Simulation summary

## InGaZnO4 (amorphous, low density, 4.75 g/cm³), O atom (neighbours In at 2.07 Å (which has 5 O), In at 2.15 Å (6 O), In at 2.17 Å (4 O), In at 2.27 Å (6 O); 2.79 Å from the defect) at an O vacancy (charge +1; the missing O was bonded to 3 In; nearest metals In at 2.0 Å, In at 2.2 Å, In at 2.3 Å, Ga at 3.3 Å and Ga at 3.7 Å)
LAK on r2SCAN geometries results
remark: not checked against measurements; a learned potential made the glass; this form is never the stable one in HSE06
¹⁷O isotropic hfcc: -82.0 MHz
¹⁷O hyperfine principal value (smallest in magnitude): -68.0 MHz
¹⁷O HFC tensor principal value of intermediate magnitude: -68.0 MHz
principal ¹⁷O hyperfine coupling constant of largest magnitude: -111 MHz

## gallium zinc oxide (amorphous, 1 Ga per 1 Zn), O atom (neighbours Zn at 1.89 Å (which has 3 O), Zn at 1.95 Å (4 O), Zn at 1.96 Å (4 O), Zn at 2.06 Å (4 O); 2.47 Å from the defect) at interstitial H (charge 0; as H on metal; nearest metals Zn at 1.8 Å, Zn at 1.9 Å, Zn at 2.2 Å, Zn at 2.6 Å and Zn at 2.8 Å)
LAK on r2SCAN geometries results
remark: a learned potential made the glass; the structure isn't a minimum in HSE06; this form is never the stable one in HSE06
¹⁷O isotropic hfcc: -28.3 MHz
¹⁷O hyperfine principal value (smallest in magnitude): -6.3 MHz
¹⁷O HFC tensor principal value of intermediate magnitude: -6.6 MHz
principal ¹⁷O hyperfine coupling constant of largest magnitude: -72.1 MHz

## amorphous In-Ga oxide (In:Ga = 1:1), O atom (neighbours Ga at 1.95 Å (which has 5 O), Ga at 1.96 Å (5 O), In at 2.11 Å (5 O); H at 2.26 Å; 2.26 Å from the defect) at interstitial H (charge 0; as H on metal; nearest metals In at 1.9 Å, Ga at 2.3 Å, In at 2.5 Å, Ga at 2.9 Å and In at 3.1 Å)
HSE06 on r2SCAN geometries results
remark: a learned potential made the glass; the structure isn't a minimum in HSE06; this form is never the stable one in HSE06
¹⁷O isotropic hfcc: -47.0 MHz
¹⁷O hyperfine principal value (smallest in magnitude): -12.0 MHz
¹⁷O HFC tensor principal value of intermediate magnitude: -12.0 MHz
principal ¹⁷O hyperfine coupling constant of largest magnitude: -118 MHz

## amorphous InGaZnO_x (In/Ga/Zn molar ratio 1/3/6), O atom (neighbours Zn at 1.90 Å (which has 4 O), Zn at 1.94 Å (4 O), Zn at 1.99 Å (4 O), Zn at 2.27 Å (4 O); 2.21 Å from the defect) at an O vacancy (charge +1; the missing O was bonded to 1 Ga and 3 Zn; nearest metals Zn at 1.7 Å, Zn at 2.0 Å, Zn at 2.6 Å, Ga at 2.7 Å and Ga at 3.4 Å)
LAK on r2SCAN geometries results
remark: not checked against measurements; a learned potential made the glass; this form is never the stable one in HSE06
¹⁷O isotropic hfcc: -68.1 MHz
¹⁷O hyperfine principal value (smallest in magnitude): -60.1 MHz
¹⁷O HFC tensor principal value of intermediate magnitude: -60.5 MHz
principal ¹⁷O hyperfine coupling constant of largest magnitude: -83.6 MHz

## amorphous InGaZnO_x (In/Ga/Zn molar ratio 3/1/1), O atom (neighbours Zn at 2.01 Å (which has 4 O), In at 2.15 Å (5 O), Zn at 2.22 Å (4 O), In at 2.22 Å (4 O); 3.47 Å from the defect) at an O vacancy (charge +1; the missing O was bonded to 4 In; nearest metals In at 2.1 Å, In at 2.2 Å, In at 2.5 Å, In at 2.6 Å and In at 3.6 Å)
HSE06 on r2SCAN geometries results
remark: not checked against measurements; a learned potential made the glass; the structure isn't a minimum in HSE06; this form is never the stable one in HSE06
¹⁷O isotropic hfcc: -83.0 MHz
¹⁷O hyperfine principal value (smallest in magnitude): -64.0 MHz
¹⁷O HFC tensor principal value of intermediate magnitude: -65.0 MHz
principal ¹⁷O hyperfine coupling constant of largest magnitude: -119 MHz

## amorphous InGaZnO_x (In/Ga/Zn molar ratio 10/1/1), O atom (neighbours Ga at 1.85 Å (which has 4 O), Zn at 2.17 Å (5 O), In at 2.18 Å (5 O); H at 2.24 Å; 2.24 Å from the defect) at interstitial H (charge 0; as H on metal; nearest metals Zn at 1.8 Å, In at 2.4 Å, Ga at 2.7 Å, In at 3.0 Å and Ga at 3.1 Å)
LAK on r2SCAN geometries results
remark: a learned potential made the glass; this form is never the stable one in HSE06
¹⁷O isotropic hfcc: -55.0 MHz
¹⁷O hyperfine principal value (smallest in magnitude): -25.0 MHz
¹⁷O HFC tensor principal value of intermediate magnitude: -25.0 MHz
principal ¹⁷O hyperfine coupling constant of largest magnitude: -114 MHz

## amorphous InGaZnO_x (In/Ga/Zn molar ratio 2/1/3), O atom (neighbours Zn at 1.93 Å (which has 4 O), Zn at 2.01 Å (4 O), In at 2.13 Å (6 O), Zn at 2.14 Å (4 O); H at 2.17 Å; 2.17 Å from the defect) with the most spin in its sphere at interstitial H (charge 0; as H on metal; nearest metals Zn at 1.6 Å, Zn at 1.7 Å, Zn at 1.9 Å, Zn at 3.2 Å and Zn at 3.2 Å)
HSE06 on r2SCAN geometries results
remark: a learned potential made the glass; the structure isn't a minimum in HSE06; this form is never the stable one in HSE06
¹⁷O isotropic hfcc: -52.0 MHz
¹⁷O hyperfine principal value (smallest in magnitude): -17.0 MHz
¹⁷O HFC tensor principal value of intermediate magnitude: -18.0 MHz
principal ¹⁷O hyperfine coupling constant of largest magnitude: -120 MHz

## indium gallium oxide (amorphous, 1 In per 2 Ga), O atom (neighbours Ga at 1.86 Å (which has 4 O), Ga at 1.93 Å (5 O), Ga at 1.95 Å (3 O); 4.97 Å from the defect) at an O vacancy (charge +1; the missing O was bonded to 1 In and 2 Ga; nearest metals Ga at 1.7 Å, In at 1.9 Å, Ga at 2.3 Å, In at 2.7 Å and Ga at 3.5 Å)
DFT-r2SCAN results
remark: not checked against measurements; a learned potential made the glass; this form is never the stable one in HSE06
¹⁷O isotropic hfcc: -67.5 MHz
¹⁷O hyperfine principal value (smallest in magnitude): -56.6 MHz
¹⁷O HFC tensor principal value of intermediate magnitude: -56.8 MHz
principal ¹⁷O hyperfine coupling constant of largest magnitude: -89.2 MHz

## gallium zinc oxide (amorphous, 5 Ga per 1 Zn), O atom (neighbours Ga at 1.85 Å (which has 4 O), Ga at 1.90 Å (4 O), Zn at 2.16 Å (4 O), Ga at 2.17 Å (4 O); 2.48 Å from the defect) at an O vacancy holding one H (charge 0; as H on metal; the missing O was bonded to 2 Ga and 1 Zn; nearest metals Ga at 1.8 Å, Zn at 2.0 Å, Ga at 2.2 Å, Ga at 2.6 Å and Ga at 2.8 Å)
DFT-r2SCAN results
remark: not checked against measurements; a learned potential made the glass; this form is never the stable one in HSE06
¹⁷O isotropic hfcc: -61.5 MHz
¹⁷O hyperfine principal value (smallest in magnitude): -55.2 MHz
¹⁷O HFC tensor principal value of intermediate magnitude: -55.4 MHz
principal ¹⁷O hyperfine coupling constant of largest magnitude: -73.8 MHz

## indium zinc oxide (amorphous, 1 In per 1 Zn), O atom (neighbours Zn at 2.03 Å (which has 4 O), In at 2.17 Å (5 O), In at 2.31 Å (4 O), In at 2.49 Å (5 O); 3.02 Å from the defect) at an O vacancy (charge +1; the missing O was bonded to 2 In and 1 Zn; nearest metals In at 2.0 Å, Zn at 2.1 Å, In at 2.3 Å, In at 3.1 Å and Zn at 3.8 Å)
HSE06 on r2SCAN geometries results
remark: not checked against measurements; a learned potential made the glass; it may ionize in a larger cell; this form is never the stable one in HSE06
¹⁷O isotropic hfcc: -66.1 MHz
¹⁷O hyperfine principal value (smallest in magnitude): -54.7 MHz
¹⁷O HFC tensor principal value of intermediate magnitude: -54.9 MHz
principal ¹⁷O hyperfine coupling constant of largest magnitude: -88.7 MHz

## gallium zinc oxide (amorphous, 1 Ga per 5 Zn), O atom (neighbours Ga at 1.84 Å (which has 3 O), Ga at 1.87 Å (4 O), Zn at 1.97 Å (4 O); 3.18 Å from the defect) at an O vacancy holding one H (charge 0; as H on metal; the missing O was bonded to 1 Ga and 2 Zn; nearest metals Zn at 1.8 Å, Zn at 2.1 Å, Zn at 2.7 Å, Zn at 2.8 Å and Ga at 2.8 Å)
DFT-r2SCAN results
remark: not checked against measurements; a learned potential made the glass; the structure isn't a minimum in HSE06; this form is never the stable one in HSE06
¹⁷O isotropic hfcc: -58.3 MHz
¹⁷O hyperfine principal value (smallest in magnitude): -41.4 MHz
¹⁷O HFC tensor principal value of intermediate magnitude: -42.0 MHz
principal ¹⁷O hyperfine coupling constant of largest magnitude: -91.5 MHz

## amorphous In-Zn oxide (In:Zn = 1:3), O atom (neighbours Zn at 1.95 Å (which has 4 O), Zn at 1.99 Å (4 O), Zn at 2.00 Å (4 O), Zn at 2.02 Å (4 O); 2.69 Å from the defect) at interstitial H (charge 0; as H on metal; nearest metals Zn at 1.7 Å, Zn at 2.1 Å, Zn at 2.5 Å, Zn at 2.8 Å and Zn at 3.1 Å)
HSE06 on r2SCAN geometries results
remark: a learned potential made the glass; the structure isn't a minimum in HSE06; this form is never the stable one in HSE06
¹⁷O isotropic hfcc: -19.3 MHz
¹⁷O hyperfine principal value (smallest in magnitude): -5.7 MHz
¹⁷O HFC tensor principal value of intermediate magnitude: -5.8 MHz
principal ¹⁷O hyperfine coupling constant of largest magnitude: -46.4 MHz

## gallium zinc oxide (amorphous, 2 Ga per 1 Zn), O atom (neighbours Ga at 1.87 Å (which has 5 O), Ga at 1.92 Å (5 O), Zn at 1.93 Å (3 O); 1.81 Å from the defect) at an O vacancy holding one H (charge 0; as H on metal; the missing O was bonded to 2 Ga and 1 Zn; nearest metals Ga at 1.9 Å, Ga at 2.0 Å, Zn at 2.1 Å, Ga at 2.6 Å and Zn at 3.1 Å)
DFT-r2SCAN results
remark: not checked against measurements; a learned potential made the glass; this form is never the stable one in HSE06
¹⁷O isotropic hfcc: -75.0 MHz
¹⁷O hyperfine principal value (smallest in magnitude): -58.0 MHz
¹⁷O HFC tensor principal value of intermediate magnitude: -58.0 MHz
principal ¹⁷O hyperfine coupling constant of largest magnitude: -111 MHz

## amorphous InGaZnO_x (In/Ga/Zn molar ratio 1/3/2), O atom (neighbours Ga at 1.85 Å (which has 4 O), Zn at 1.89 Å (4 O), In at 2.16 Å (4 O); 2.81 Å from the defect) at an O vacancy (charge +1; the missing O was bonded to 2 In and 2 Zn; nearest metals In at 2.0 Å, Zn at 2.1 Å, Zn at 2.3 Å, In at 2.8 Å and Zn at 3.2 Å)
HSE06 on r2SCAN geometries results
remark: not checked against measurements; a learned potential made the glass; this form is never the stable one in HSE06
¹⁷O isotropic hfcc: -113 MHz
¹⁷O hyperfine principal value (smallest in magnitude): -101 MHz
¹⁷O HFC tensor principal value of intermediate magnitude: -102 MHz
principal ¹⁷O hyperfine coupling constant of largest magnitude: -136 MHz

## amorphous Ga2O3, O atom (neighbours Ga at 1.87 Å (which has 4 O), Ga at 1.92 Å (4 O), Ga at 2.07 Å (5 O); 2.29 Å from the defect) at an O vacancy (charge +1; the missing O was bonded to 3 Ga; nearest metals Ga at 1.7 Å, Ga at 2.0 Å, Ga at 2.3 Å, Ga at 3.1 Å and Ga at 3.2 Å)
HSE06 on r2SCAN geometries results
remark: not checked against measurements; a learned potential made the glass; this form is never the stable one in HSE06
¹⁷O isotropic hfcc: -68.6 MHz
¹⁷O hyperfine principal value (smallest in magnitude): -61.9 MHz
¹⁷O HFC tensor principal value of intermediate magnitude: -62.1 MHz
principal ¹⁷O hyperfine coupling constant of largest magnitude: -82.0 MHz

## indium gallium oxide (amorphous, 1 In per 5 Ga), O atom (neighbours Ga at 1.78 Å (which has 3 O), In at 2.09 Å (6 O), In at 2.19 Å (6 O); 3.19 Å from the defect) at an O vacancy holding one H (charge 0; as H on metal; the missing O was bonded to 1 In and 2 Ga; nearest metals In at 1.9 Å, Ga at 2.0 Å, Ga at 2.3 Å, Ga at 3.2 Å and Ga at 3.6 Å)
HSE06 on r2SCAN geometries results
remark: not checked against measurements; a learned potential made the glass; this form is never the stable one in HSE06
¹⁷O isotropic hfcc: -12.1 MHz
¹⁷O hyperfine principal value (smallest in magnitude): -3.2 MHz
¹⁷O HFC tensor principal value of intermediate magnitude: -3.7 MHz
principal ¹⁷O hyperfine coupling constant of largest magnitude: -29.3 MHz